Computed values

r2SCAN-D4/SMD//B3LYP-D4 run on aqueous reaction of H3PO4 plus H3O⁺ with B(OH)2-OSi(OH)3 (a cluster representing borosilicate glass) that breaks the B-O bond, 3 additional explicit water molecules, 1 M preassociated etchant, associative pathway (remark: this method missed its lab check) finished: free energy of the pre-reaction complex with respect to the isolated reactants at 25 °C = 5.2 kJ mol⁻¹, G(TS1) − G(separated reactants) for B–O formation at 25 °C = 39.3 kJ mol⁻¹, Gibbs free energy of the first intermediate (adduct) relative to the separated reactants at 25 °C = 24.1 kJ mol⁻¹, G_rel of intermediate 2 (adduct, 25 °C, reference: reactants at infinite separation) = 47.8 kJ mol⁻¹, ΔG of the product complex vs. separated reactants (25 °C) = 24.2 kJ mol⁻¹
PBE0-D3(BJ)/SMD//B3LYP-D4 run on Si–C bond cleavage in the SiC or SiCO cluster model Si(OH)3-CH2SiH3 by HF in aqueous solution, 1 M etchant, +2 explicit H2O, dissociative route (remark: this method missed its lab check) finished: free energy of the pre-reaction complex with respect to the isolated reactants at 25 °C = 17.5 kJ mol⁻¹, Gibbs energy of the first transition state relative to the separated reactants (Si-C breaks and 2 H transfers, 25 °C) = 153.3 kJ/mol, ΔG(separated reactants → intermediate) for bond cleavage without replacement at 25 °C = 114.9 kJ mol⁻¹, relative Gibbs energy of TS2 at 25 °C (forming Si–F bond, 2 H transfers, separated reactants = 0) = 142.3 kJ mol⁻¹, ΔG of the product complex vs. separated reactants (25 °C) = -78.1 kJ mol⁻¹
ωB97M-V/SMD//B3LYP-D4 run on Ge–Si bond-breaking reaction of the SiGe model cluster GeH2(SiH3)-SiH3 with HF and HCl in water, microsolvated by 3 additional H2O, c(preassociated etchant) = 1 mol/L, direct path without an adduct (remark: this method missed its lab check) finished: free energy of the pre-reaction complex with respect to the isolated reactants at 25 °C = 30.3 kJ mol⁻¹, relative Gibbs energy of the TS at 25 °C (Ge-F formation, Ge-Si cleavage and 3 H transfers, separated reactants = 0) = 172.9 kJ mol⁻¹, ΔG of the product complex vs. separated reactants (25 °C) = 14.4 kJ mol⁻¹
DLPNO-CCSD(T)/CBS//B3LYP-D4 plus ωB97M-V/SMD solvation run on HCl-induced Ge–F bond rupture in Ge(OH)3-F in aqueous media, 3 additional explicit water molecules, 1 M preassociated etchant, associative pathway (remark: this method missed its lab check) finished: free energy of the pre-reaction complex with respect to the isolated reactants at 25 °C = 14.3 kJ mol⁻¹, G(TS1) − G(separated reactants) for Ge–Cl formation at 25 °C = 21.6 kJ mol⁻¹, ΔG(separated reactants → intermediate adduct) at 25 °C = 14.5 kJ mol⁻¹, ΔG_TS2 (Ge-F breaking + H transfer, T = 25 °C, relative to the free reactants) = 35.6 kJ mol⁻¹, ΔG of the product complex vs. separated reactants (25 °C) = 9.8 kJ mol⁻¹
ωB97M-V/SMD//B3LYP-D4 run on the aqueous cleavage of the Si-Si bond of SiH2(OH)-SiF3 (a cluster model of silicon) by HF, 3 further explicit waters, etchant at 1 mol/L, associative path (remark: this method missed its lab check) finished: free energy of the pre-reaction complex with respect to the isolated reactants at 25 °C = 21.6 kJ mol⁻¹, free energy of TS1 with respect to the isolated reactants at 25 °C (Si–F formation with 2 H transfers) = 30.9 kJ mol⁻¹, Gibbs free energy of the first intermediate (adduct) relative to the separated reactants at 25 °C = 14.2 kJ mol⁻¹, Gibbs energy change from the separated reactants to transition state 2 (Si–Si bond scission) at 25 °C = 28.2 kJ mol⁻¹, G_rel of intermediate 2 after bond scission and attachment of a new group to the center (25 °C, reference: separated reactants) = 15.1 kJ mol⁻¹, ΔG‡ of TS3 for Si–O formation with H transfer at 25 °C, measured from the separated reactants = 15.6 kJ mol⁻¹
ωB97M-V/SMD//B3LYP-D4 run on aqueous cleavage of the Si-O bond of Si(OH)2-O in the ring Si(OH)2O(Si(OH)2O)3 (a cluster model of SiO2) by water (helped by H3PO4), extra explicit waters: 3, etchant: 1 M, mechanism: associative (remark: this method missed its lab check) finished: free energy of the pre-reaction complex with respect to the isolated reactants at 25 °C = -14.3 kJ mol⁻¹, G(TS1) − G(separated reactants) for Si–O formation at 25 °C = 55.5 kJ mol⁻¹, ΔG(separated reactants → intermediate adduct) at 25 °C = 27.9 kJ mol⁻¹, ΔG‡ of TS2 (Si–O scission with 3 H transfers, 25 °C) measured from the separated reactants = 61.2 kJ mol⁻¹, ΔG of the product complex vs. separated reactants (25 °C) = 24.7 kJ mol⁻¹
ωB97M-V/C-PCM//B3LYP-D4 run on aqueous cleavage of the Si-O bond of SiH2(OSiH3)-OSiH3 (a cluster model of hydrogen silsesquioxane) by water (helped by H3PO4), extra explicit waters: 3, etchant: 1 M, mechanism: associative (remark: this method missed its lab check) finished: free energy of the pre-reaction complex with respect to the isolated reactants at 25 °C = 42.1 kJ mol⁻¹, free energy of TS1 with respect to the isolated reactants at 25 °C (Si–O formation with 3 H transfers) = 87.2 kJ mol⁻¹, ΔG(separated reactants → intermediate adduct) at 25 °C = 79.1 kJ mol⁻¹, ΔG of the product complex vs. separated reactants (25 °C) = 39.0 kJ mol⁻¹
LC-ωPBE-D3(BJ)/SMD//B3LYP-D4 run on rupture of the Si–N linkage upon HF2⁻ attack on Si(NH2)F2–NH2 (a molecular model of silicon nitride) in aqueous media, extra explicit waters: 3, etchant: 1 M, mechanism: associative (remark: this method missed its lab check) finished: free energy of the pre-reaction complex with respect to the isolated reactants at 25 °C = 32.2 kJ mol⁻¹, G(TS1) − G(separated reactants) for Si–F formation at 25 °C = 43.6 kJ mol⁻¹, Gibbs free energy of the first intermediate (adduct) relative to the separated reactants at 25 °C = -0.5 kJ mol⁻¹, free energy of the second transition state (2 hydrogen transfers) with respect to the isolated reactants at 25 °C = 2.9 kJ mol⁻¹, G_rel of intermediate 2 (adduct, 25 °C, reference: reactants at infinite separation) = -34.5 kJ mol⁻¹, Gibbs free energy of TS3 (Si-F bond formation) relative to the separated reactants at 25 °C = -2.6 kJ mol⁻¹
ωB97M-V/SMD//B3LYP-D4 run on Si–O bond cleavage in Si(OH)3-OSi(OH)3 (a cluster model of SiO2) by OH⁻ in aqueous solution, extra explicit waters: 4, etchant: 1 M, mechanism: associative (remark: this method missed its lab check) finished: free energy of the pre-reaction complex with respect to the isolated reactants at 25 °C = -37.7 kJ mol⁻¹, free energy of TS1 with respect to the isolated reactants at 25 °C (Si–O formation with 2 H transfers) = 27.6 kJ mol⁻¹, ΔG(separated reactants → intermediate adduct) at 25 °C = 0.7 kJ mol⁻¹, relative free energy of TS2 at 25 °C (Si-O cleavage, separated reactants taken as zero) = 18.2 kJ mol⁻¹, ΔG of the product complex vs. separated reactants (25 °C) = -16.2 kJ mol⁻¹
r2SCAN-D4/SMD//B3LYP-D4 run on aqueous oxidation of the Ge-Si bond of Ge(SiH3)(OH)2-SiH3 (a cluster model of SiGe) by peracetic acid with HF, stepwise oxidation by 1 molar preassociated etchant with 3 added explicit waters (remark: this method missed its lab check) finished: free energy of the pre-reaction complex with respect to the isolated reactants at 25 °C = 19.5 kJ mol⁻¹, G(TS1) − G(separated reactants) for Si–O formation at 25 °C = 73.9 kJ mol⁻¹, Gibbs energy of the uncleaved intermediate referenced to infinitely separated reactants at 25 °C = 55.6 kJ mol⁻¹, Gibbs energy of the second transition state relative to the separated reactants (Ge-O forms, Ge-Si breaks, O-O breaks and H transfer, 25 °C) = 48.5 kJ/mol, ΔG of the product complex vs. separated reactants (25 °C) = -437.4 kJ mol⁻¹
PBE0-D3(BJ)/SMD//B3LYP-D4 run on the aqueous cleavage of the Si-O bond of Si(OH)3-OSiH3 (a cluster model of SiO2) by water (helped by acetic acid), 3 further explicit waters, etchant at 1 mol/L, associative path (remark: this method missed its lab check) finished: free energy of the pre-reaction complex with respect to the isolated reactants at 25 °C = 6.5 kJ mol⁻¹, G(TS1) − G(separated reactants) for Si–O formation at 25 °C = 62.9 kJ mol⁻¹, Gibbs free energy of the first intermediate (adduct) relative to the separated reactants at 25 °C = 56.1 kJ mol⁻¹, Gibbs free energy of the second transition state (H transfer) relative to the separated reactants at 25 °C = 69.8 kJ mol⁻¹, G_rel of intermediate 2 (adduct, 25 °C, reference: reactants at infinite separation) = 72.0 kJ mol⁻¹, G(INT3, adduct) − G(separated reactants) at 25 °C = 71.7 kJ mol⁻¹
ωB97M-V/SMD//B3LYP-D4 run on the aqueous cleavage of the Si-N bond of Si(NH2)2(OH)-N(SiH3)2 (a cluster model of silicon nitride) by acid hydrolysis with H3O⁺, 3 further explicit waters, etchant at 1 mol/L, associative path (remark: this method missed its lab check) finished: free energy of the pre-reaction complex with respect to the isolated reactants at 25 °C = -10.9 kJ mol⁻¹, G(TS1) − G(separated reactants) for Si–O formation at 25 °C = 5.9 kJ mol⁻¹, Gibbs free energy of the first intermediate (adduct) relative to the separated reactants at 25 °C = -10.5 kJ mol⁻¹, free energy of the second transition state (3 hydrogen transfers) with respect to the isolated reactants at 25 °C = 15.8 kJ mol⁻¹, G_rel of intermediate 2 (adduct, 25 °C, reference: reactants at infinite separation) = -63.0 kJ mol⁻¹, Gibbs free energy of TS3 (Si-O bond formation) relative to the separated reactants at 25 °C = -29.4 kJ mol⁻¹
PBE0-D3(BJ)/SMD//B3LYP-D4 run on aqueous cleavage of the Si-N bond of Si(NH2)3-NH2 (a cluster model of silicon nitride) by water (helped by NH4⁺), extra explicit waters: 3, etchant: 1 M, mechanism: associative (remark: this method missed its lab check) finished: free energy of the pre-reaction complex with respect to the isolated reactants at 25 °C = -5.0 kJ mol⁻¹, free energy of TS1 (Si–O formation with H transfer) relative to the isolated reactants at 25 °C = 36.5 kJ mol⁻¹, ΔG(separated reactants → intermediate adduct) at 25 °C = -14.8 kJ mol⁻¹, relative free energy of TS2 at 25 °C (Si-N cleavage, separated reactants taken as zero) = -6.9 kJ mol⁻¹, ΔG of the product complex vs. separated reactants (25 °C) = -95.4 kJ mol⁻¹
ωB97M-V/C-PCM//B3LYP-D4 run on aqueous-phase cleavage of the SiH2-Si backbond by HF on an edge of the H-capped Si10 cage model of Si(100), 3 more waters included explicitly, 1 mol dm⁻³ etchant, proceeds directly with no adduct (remark: this method missed its lab check) finished: free energy of the pre-reaction complex with respect to the isolated reactants at 25 °C = 34.8 kJ mol⁻¹, ΔG‡ relative to separated reactants (Si-F forming, Si-Si breaking, 3 H transfers, 25 °C) = 119.1 kJ mol⁻¹, ΔG of the product complex vs. separated reactants (25 °C) = -21.7 kJ mol⁻¹
ωB97M-V/SMD//B3LYP-D4 run on H3O⁺-mediated Si–O bond hydrolysis in Si(OH)3–OSiH3 (SiO2 cluster model) in aqueous solution, 1 further explicit water, etchant at 1 mol/L, associative path (remark: this method missed its lab check; with so few waters the separated reactants lie too high, so the etchant seems too reactive) finished: free energy of the pre-reaction complex with respect to the isolated reactants at 25 °C = 23.7 kJ mol⁻¹, ΔG(separated reactants → intermediate adduct) at 25 °C = 75.3 kJ mol⁻¹, ΔG of the product complex vs. separated reactants (25 °C) = 49.3 kJ mol⁻¹
ωB97M-V/SMD//B3LYP-D4 run on Si-C bond-breaking step in wet etching of SiCN (modeled by the Si(NH2)3-CH2SiH3 cluster) by liquid water, pure water, 3 explicit water molecules added, via the associative pathway (remark: this method missed its lab check) finished: free energy of the pre-reaction complex with respect to the isolated reactants at 25 °C = 9.4 kJ mol⁻¹, G(TS1) − G(separated reactants) for Si–O formation at 25 °C = 74.6 kJ mol⁻¹, Gibbs free energy of the first intermediate (adduct) relative to the separated reactants at 25 °C = -7.2 kJ mol⁻¹, relative Gibbs energy of TS2 at 25 °C (forming Si–O bond, 2 H transfers, separated reactants = 0) = 82.1 kJ mol⁻¹, G_rel of intermediate 2 (adduct, 25 °C, reference: reactants at infinite separation) = 11.4 kJ mol⁻¹, Gibbs energy of the third transition state relative to the separated reactants (Si-C breaks and H transfer, 25 °C) = 104.9 kJ/mol
LC-ωPBE-D3(BJ)/SMD//B3LYP-D4 run on Si–Ge bond cleavage in Si(GeH3)2(OH)-GeH3 (a cluster model of SiGe) by F⁻ in aqueous solution, extra explicit waters: 3, etchant: 1 M, mechanism: associative (remark: this method missed its lab check) finished: free energy of the pre-reaction complex with respect to the isolated reactants at 25 °C = 22.9 kJ mol⁻¹, G(TS1) − G(separated reactants) for Si–F formation at 25 °C = 58.8 kJ mol⁻¹, Gibbs free energy of the first intermediate (adduct) relative to the separated reactants at 25 °C = 45.8 kJ mol⁻¹, G_rel of intermediate 2 after bond scission and attachment of a new group to the center (25 °C, reference: separated reactants) = 68.6 kJ mol⁻¹, relative Gibbs energy of the third transition state (hydrogen transfer, 25 °C, separated reactants = 0) = 62.1 kJ mol⁻¹, ΔG of the product complex vs. separated reactants (25 °C) = -26.9 kJ mol⁻¹
LC-ωPBE-D3(BJ)/SMD//B3LYP-D4 run on Si(OH)3-NHSiH3 + H2O reaction in aqueous solution (Si–N cleavage, silicon nitride cluster model), pure water, 3 explicit water molecules added, via the associative pathway (remark: this method missed its lab check) finished: free energy of the pre-reaction complex with respect to the isolated reactants at 25 °C = 14.0 kJ mol⁻¹, free energy of TS1 with respect to the isolated reactants at 25 °C (Si–O formation with 2 H transfers) = 87.9 kJ mol⁻¹, ΔG(separated reactants → intermediate adduct) at 25 °C = 25.2 kJ mol⁻¹, ΔG of the product complex vs. separated reactants (25 °C) = -17.8 kJ mol⁻¹
r2SCAN-D4/SMD//B3LYP-D4 run on aqueous oxidation of the Si-H bond of Si(OSiH3)(SiH3)2-H (a cluster model of silicon's native oxide) by peracetic acid, 3 additional explicit water molecules, 1 M etchant, stepwise oxidation (remark: this method missed its lab check) finished: free energy of the pre-reaction complex with respect to the isolated reactants at 25 °C = 26.4 kJ mol⁻¹, free energy of TS1 with respect to the isolated reactants at 25 °C (Si–O formation with 2 H transfers) = 54.7 kJ mol⁻¹, ΔG(separated reactants → intermediate adduct) at 25 °C = 48.4 kJ mol⁻¹, Gibbs free energy change from the separate reactants to transition state 2 (O–H bond formation, Si–H and O–O bond rupture, H transfer) at 25 °C = 66.6 kJ mol⁻¹, ΔG of the product complex vs. separated reactants (25 °C) = -409.9 kJ mol⁻¹
ωB97M-V/C-PCM//B3LYP-D4 run on breaking of the Si–O bond in the SiO2 model compound Si(OH)3-OSiH3 by ethanoic acid under aqueous conditions, extra explicit waters: 3, etchant: 1 M, mechanism: associative (remark: this method missed its lab check) finished: free energy of the pre-reaction complex with respect to the isolated reactants at 25 °C = 16.9 kJ mol⁻¹, G(TS1) − G(separated reactants) for Si–O formation at 25 °C = 88.0 kJ mol⁻¹, ΔG(separated reactants → intermediate adduct) at 25 °C = 80.2 kJ mol⁻¹, ΔG of the product complex vs. separated reactants (25 °C) = 53.1 kJ mol⁻¹
ωB97M-V/SMD//B3LYP-D4 run on the aqueous cleavage of the Ti-O bond of Ti(OH)3-OTi(OH)3 (a cluster model of TiO2) by HF2⁻, 3 further explicit waters, etchant at 1 mol/L, a path on which the metal first binds the new group (remark: this method missed its lab check; includes the metal's uptake of water; the metal may hold too few waters; forms with a further bridge, which can be much lower, were left out) finished: free energy of the pre-reaction complex with respect to the isolated reactants at 25 °C = 0.3 kJ mol⁻¹, free energy of TS1 (Ti–F formation with H transfer) relative to the isolated reactants at 25 °C = 14.5 kJ mol⁻¹, free-energy difference at 25 °C (first intermediate, with the bond intact and a non-water entering group attached to the metal, minus separated reactants) = -32.7 kJ mol⁻¹, G_rel(TS2) at 25 °C (Ti–F bond making, isolated reactants = 0) = -3.1 kJ mol⁻¹, relative free energy of the bond-intact second intermediate bearing a new non-aqua ligand on the metal (25 °C, sum of isolated reactants set to zero) = -52.4 kJ mol⁻¹, relative Gibbs energy of the third transition state (hydrogen transfer, 25 °C, separated reactants = 0) = -2.3 kJ mol⁻¹
DLPNO-CCSD(T)/CBS//B3LYP-D4 plus ωB97M-V/SMD solvation run on splitting of Si(OH)2F–CH3 (a cluster mimicking low-k organosilica) at the Si–C bond by HF2⁻ under aqueous conditions, 3 more waters included explicitly, 1 mol dm⁻³ etchant, proceeds directly with no adduct (remark: this method missed its lab check) finished: free energy of the pre-reaction complex with respect to the isolated reactants at 25 °C = 12.0 kJ mol⁻¹, Gibbs energy of the transition state relative to the separated reactants (Si-F forms, Si-C breaks and H transfer, 25 °C) = 149.2 kJ/mol, ΔG of the product complex vs. separated reactants (25 °C) = -108.0 kJ mol⁻¹
ωB97M-V/C-PCM//B3LYP-D4 run on Si(OH)F2-SiH3 + HO2⁻ reaction in water (Si–Si bond oxidation, silicon cluster model), 3 additional explicit water molecules, 1 M etchant, stepwise oxidation (remark: this method missed its lab check) finished: free energy of the pre-reaction complex with respect to the isolated reactants at 25 °C = -35.7 kJ mol⁻¹, free energy of TS1 with respect to the isolated reactants at 25 °C (Si–O formation with 2 H transfers) = -1.4 kJ mol⁻¹, ΔG(separated reactants → intermediate adduct) at 25 °C = -46.8 kJ mol⁻¹, second transition-state free energy at 25 °C for silicon–oxygen bond formation with hydrogen transfer and cleavage of the Si–Si and O–O bonds, referenced to infinitely separated reactants = -16.7 kJ mol⁻¹, ΔG of the product complex vs. separated reactants (25 °C) = -597.8 kJ mol⁻¹
r2SCAN-D4/SMD//B3LYP-D4 run on Ge–O bond cleavage in Ge(OH)3-OGeH3 (a cluster model of GeO2) by F⁻ in aqueous solution, extra explicit waters: 3, etchant: 1 M, mechanism: associative (remark: this method missed its lab check) finished: free energy of the pre-reaction complex with respect to the isolated reactants at 25 °C = 10.4 kJ mol⁻¹, G(TS1) − G(separated reactants) for Ge–F formation at 25 °C = 24.6 kJ mol⁻¹, Gibbs free energy of the first intermediate (adduct) relative to the separated reactants at 25 °C = 6.0 kJ mol⁻¹, free energy of the second transition state (2 hydrogen transfers) with respect to the isolated reactants at 25 °C = 54.1 kJ mol⁻¹, G_rel of intermediate 2 (adduct, 25 °C, reference: reactants at infinite separation) = 56.5 kJ mol⁻¹, relative Gibbs energy of TS3 (Ge-O scission, 25 °C, separated reactants = 0) = 59.9 kJ mol⁻¹
ωB97M-V/C-PCM//B3LYP-D4 run on aqueous-phase Ge–Ge cleavage reaction of GeH2(GeH3)-GeH3 (a cluster model for Ge) with HF, 3 more waters included explicitly, 1 mol dm⁻³ etchant, proceeds directly with no adduct (remark: this method missed its lab check) finished: free energy of the pre-reaction complex with respect to the isolated reactants at 25 °C = 41.5 kJ mol⁻¹, ΔG‡ relative to separated reactants (Ge-F forming, Ge-Ge breaking, 4 H transfers, 25 °C) = 172.4 kJ mol⁻¹, ΔG of the product complex vs. separated reactants (25 °C) = 54.5 kJ mol⁻¹
PBE0-D3(BJ)/SMD//B3LYP-D4 run on the aqueous cleavage of the Si-N bond of Si(OH)3-N(CH3)2 (a cluster model of SiCN) by acid hydrolysis with H3O⁺, 3 further explicit waters, etchant at 1 mol/L, associative path (remark: this method missed its lab check) finished: free energy of the pre-reaction complex with respect to the isolated reactants at 25 °C = -28.5 kJ mol⁻¹, G(TS1) − G(separated reactants) for Si–O formation at 25 °C = -8.7 kJ mol⁻¹, ΔG(separated reactants → intermediate adduct) at 25 °C = -14.7 kJ mol⁻¹, ΔG‡ of TS2 (Si–N scission with 4 H transfers, 25 °C) measured from the separated reactants = 4.0 kJ mol⁻¹, ΔG of the product complex vs. separated reactants (25 °C) = -96.9 kJ mol⁻¹
ωB97M-V/C-PCM//B3LYP-D4 run on splitting of GeH3-OH at its Ge-O bond by H3PO4 with water as the solvent, extra explicit waters: 3, etchant: 1 M, mechanism: associative (remark: this method missed its lab check) finished: free energy of the pre-reaction complex with respect to the isolated reactants at 25 °C = 18.0 kJ mol⁻¹, free energy of TS1 with respect to the isolated reactants at 25 °C (Ge–O formation with 2 H transfers) = 62.8 kJ mol⁻¹, ΔG(separated reactants → intermediate adduct) at 25 °C = 56.3 kJ mol⁻¹, ΔG_TS2 (Ge-O breaking + H transfer, T = 25 °C, relative to the free reactants) = 59.8 kJ mol⁻¹
LC-ωPBE-D3(BJ)/SMD//B3LYP-D4 run on the aqueous cleavage of the In-P bond of In(OH)2(H2O)-PH2 (a cluster model of InP) by acetic acid, 3 further explicit waters, etchant at 1 mol/L, a path on which the metal first binds the new group (remark: this method missed its lab check; includes the metal's uptake of water; the metal may hold too few waters) finished: free energy of the pre-reaction complex with respect to the isolated reactants at 25 °C = -16.1 kJ mol⁻¹, Gibbs energy of the first transition state relative to the separated reactants (2 In-O bonds form, 25 °C) = 38.2 kJ/mol, free-energy difference at 25 °C (first intermediate, with the bond intact and a non-water entering group attached to the metal, minus separated reactants) = -44.0 kJ mol⁻¹, free energy of the second transition state (3 hydrogen transfers) with respect to the isolated reactants at 25 °C = 40.9 kJ mol⁻¹, relative free energy of the bond-intact second intermediate bearing a new non-aqua ligand on the metal (25 °C, sum of isolated reactants set to zero) = -11.4 kJ mol⁻¹, relative Gibbs energy of TS3 (In-O scission, 25 °C, separated reactants = 0) = -4.2 kJ mol⁻¹
PBE0-D3(BJ)/SMD//B3LYP-D4 run on Si-Ge bond breaking by H2O, with assistance from H3PO4, in the water-solvated SiH2(GeH3)-GeH3 cluster model of SiGe, 3 more waters included explicitly, 1 mol dm⁻³ etchant, proceeds directly with no adduct (remark: this method missed its lab check) finished: free energy of the pre-reaction complex with respect to the isolated reactants at 25 °C = 25.8 kJ mol⁻¹, Gibbs free energy of the first transition state (Si-O bond formation and Si-Ge bond cleavage) relative to the separated reactants at 25 °C = 134.4 kJ mol⁻¹, free energy of the second transition state (3 hydrogen transfers) with respect to the isolated reactants at 25 °C = 127.0 kJ mol⁻¹, ΔG of the product complex vs. separated reactants (25 °C) = -5.7 kJ mol⁻¹
PBE0-D3(BJ)/SMD//B3LYP-D4 run on aqueous cleavage of the Zn-O bond of Zn(OH)(H2O)2-OZn(OH)(H2O)2 (a cluster model of an oxide of In, Ga, Zn or Sn, such as IGZO or ITO) by acid hydrolysis with H3O⁺, reactants plus 3 explicit H2O, etchant conc. 1 M, hydrolysis route (remark: this method missed its lab check; a structure keeps a stray imaginary mode; includes the metal's uptake of water; the metal may hold too few waters; forms with a further bridge, which can be much lower, were left out) finished: free energy of the pre-reaction complex with respect to the isolated reactants at 25 °C = -51.6 kJ mol⁻¹
r2SCAN-D4/SMD//B3LYP-D4 run on wet-etch reaction in which aqueous OH⁻ breaks the Si-Si bond of silicon modeled as a Si(OH)2F-SiH3 cluster, extra explicit waters: 3, etchant: 1 M, mechanism: associative (remark: this method missed its lab check) finished: free energy of the pre-reaction complex with respect to the isolated reactants at 25 °C = -29.7 kJ mol⁻¹, G(TS1) − G(separated reactants) for Si–O formation at 25 °C = 17.1 kJ mol⁻¹, Gibbs free energy of the first intermediate (adduct) relative to the separated reactants at 25 °C = -22.9 kJ mol⁻¹, Gibbs energy change from the separated reactants to transition state 2 (Si–Si bond scission) at 25 °C = 2.7 kJ mol⁻¹, G_rel of intermediate 2 after bond scission and attachment of a new group to the center (25 °C, reference: separated reactants) = -29.4 kJ mol⁻¹, relative Gibbs energy of the third transition state (hydrogen transfer, 25 °C, separated reactants = 0) = -34.8 kJ mol⁻¹
PBE0-D3(BJ)/SMD//B3LYP-D4 run on aqueous cleavage of the Si-O bond of Si(OH)2-O in the ring Si(OH)2O(Si(OH)2O) (a cluster model of strained SiO2) by water, pure water, 3 explicit water molecules added, via the associative pathway (remark: this method missed its lab check) finished: free energy of the pre-reaction complex with respect to the isolated reactants at 25 °C = -9.6 kJ mol⁻¹, G(TS1) − G(separated reactants) for Si–O formation at 25 °C = 10.3 kJ mol⁻¹, Gibbs free energy of the first intermediate (adduct) relative to the separated reactants at 25 °C = 3.8 kJ mol⁻¹, G_rel of intermediate 2 (adduct, 25 °C, reference: reactants at infinite separation) = 7.2 kJ mol⁻¹, ΔG of the product complex vs. separated reactants (25 °C) = -85.1 kJ mol⁻¹